Calculated properties

When K2ThI5Br (Cm) is calculated with LAK (remark: doubtful: it includes the strain energy of another functional's geometry), the ΔE_mix vs. P-31m K2ThI6 and P-31m K2ThBr6 is 0.337 meV per atom.